{"compound": "hydroxylated monoclinic HfO2(-111) surface with 2.3 terminal and 2.3 bridging OH groups per nm²", "system": "reaction [C4H9S]* + MoO2Cl2 → Cl* + [C4H9S]MoO2Cl at a full inhibitor layer of butanethiol (bound by BuSH + OH* → C4H9S* + H2O; 3.8 per nm²), 1.31 nm² surface unit cell, gas-phase pressure of 10 Pa", "method": "transition-state theory on ωB97M-V//r2SCAN+rVV10", "remark": "not checked against measurements; a higher saddle may lie on the way; in the adsorbed product the ligand only bridges to the surface; its electronic state is in doubt; no saddle was found; the products lie above the transition state; with estimated vibrations", "log₁₀ of the net reaction rate per surface site (s⁻¹) at 250 °C, side reactions ignored": 1.3, "log₁₀ of the net reaction rate per surface site (s⁻¹) at 400 °C, side reactions ignored": 2.3, "log₁₀ of the net reaction rate per surface site (s⁻¹) at 550 °C, side reactions ignored": 2.8}
{"compound": "amorphous SiO2 with 4.1 OH/nm²", "system": "reaction [C6H6O3P]* + Ru(tmm)(CO)3 → [C6H6O3P]Ru(tmm)(CO)2* + CO (Ru(tmm)(CO)3 = tricarbonyl(trimethylenemethane)ruthenium) at a full inhibitor layer of phenylphosphonic acid (bound by PhPO3H2 + OH* → PC6H6O3* + H2O; 3.4 per nm²), 1.45 nm² surface unit cell, gas-phase pressure of 10 Pa", "method": "transition-state theory on optB88-vdW//r2SCAN+rVV10", "remark": "not checked against measurements; an unconfirmed saddle; one patch of a glass that a learned potential made; the slab has a lower form; with estimated vibrations", "log₁₀ of the net reaction rate per surface site (s⁻¹) at 150 °C, side reactions ignored": -14.2, "log₁₀ of the net reaction rate per surface site (s⁻¹) at 250 °C, side reactions ignored": -11.8, "log₁₀ of the net reaction rate per surface site (s⁻¹) at 350 °C, side reactions ignored": -10.2}